First-principles data

## ScSb₃Se₄Te₂ in #160
PBE+D3(BJ) results
average electron effective mass: 0.39 m_e

## Li4GeCO6 in C2
mBJ results
average electron effective mass: 2.28 m_e

## PbSrZr₂O₆ in #38
PBE results
average electron effective mass: 0.93 m_e

## PbMgSeTe in P3m1
PBEsol results
average electron effective mass: 0.38 m_e

## t-LaNbO₄, under +4.5% shear between [110] and [001]
SCAN results
remark: doubtful
average electron effective mass: 2.78 m_e

## ordered Ge₀.₂₅Si₀.₇₅C in #156
GLLB-SC results
average electron effective mass: 0.37 m_e

## BaSrZr₂O₆ in #160
rSCAN results
average electron effective mass: 0.53 m_e

## Bi₂Sb₂S₃Se₃ in #160, uniaxial [1-100] strain of +1%
r²SCAN+D3(BJ) results
average electron effective mass: 0.21 m_e

## MgCd₂ZnSe₄ in #38
PBE+D3(BJ) results
average electron effective mass: 0.10 m_e

## YScInN3 in Imm2
PBEsol results
average electron effective mass: 0.38 m_e

## scheelite-type YVO₄ in #88
PBEsol results
remark: doubtful
average electron effective mass: 2.96 m_e

## willemite-II Si₃N₄, (001) plane strained biaxially by +2%
GFN1-xTB (tight binding) results
average electron effective mass: 0.74 m_e
measured: Si3N4 (amorphous): electron mass = 0.5 m_e (film, approximate value)

## AlPO4 in I-4, +1.2% uniaxial strain along [110]
GLLB-SC results
average electron effective mass: 0.61 m_e

## HfZr₂O₆ in #71, P = 1.5 GPa
PBEsol results
average electron effective mass: 0.79 m_e

## In₄Ga₄P₅As₃ in #8, uniaxial [010] strain of +0.8%
PBE+D3(BJ) results
average electron effective mass: 0.05 m_e

## Ba₂ZrSnO₆ in #123
PBE results
average electron effective mass: 0.30 m_e

## Pb₃ZrTi₂O₉ in #65
r²SCAN results
average electron effective mass: 0.75 m_e

## Ge2STe in Cm, +2.4% uniaxial strain along [100], other dimensions held
rev-vdW-DF2 results
average electron effective mass: 0.18 m_e

## Cs₄HgCdTe₂ in #166, (0001) plane strained biaxially by +1%
PBE results
average electron effective mass: 0.34 m_e

## BaCaZr₂O₆ in #38, lattice fixed to that of BaSrZr₂O₆
LDA results
average electron effective mass: 0.82 m_e

## ordered InSe₀.₇₅S₀.₂₅ in #156
PBE+D3(BJ) results
average electron effective mass: 0.08 m_e

## SrAl2ZrO6 in R32
PBE results
average electron effective mass: 1.83 m_e

## Sc₃YIn₂Ga₃N₉ in #157, uniaxial [1-100] strain of -2%
PBEsol results
remark: doubtful
average electron effective mass: 0.54 m_e

## PbAs₂Nb₂O₉ in #139
PBE+D3(BJ) results
average electron effective mass: 0.46 m_e

## ordered W₀.₇₅Mo₀.₂₅Se₂ in #187, (0001) plane strained biaxially by -3%
GFN1-xTB (tight binding) results
average electron effective mass: 0.61 m_e

## HfMoO₅ in #6, (001) plane strained biaxially by +1.5%
PW91 results
remark: doubtful
average electron effective mass: 1.04 m_e

## Hf₂ZrS₆ in #12, +1% biaxial (001) strain at constant perpendicular cell length
PBE+D3(BJ) results
remark: doubtful
average electron effective mass: 0.63 m_e

## TiSiC₂ in #156, (0001) plane strained biaxially by +2.4%
PBE results
remark: doubtful
average electron effective mass: 0.29 m_e

## ordered Ge₀.₂Si₀.₈C in #119
PBE results
remark: doubtful
average electron effective mass: 0.30 m_e

## Si₂C₃ in #119, uniaxial [001] strain of -2.4%
LAK results
average electron effective mass: 0.35 m_e

## Sc₂O₃ in #167, P = 2 GPa
PBEsol results
average electron effective mass: 1.58 m_e

## LiGeNbO₅ in #62
PBE results
remark: doubtful
average electron effective mass: 1.87 m_e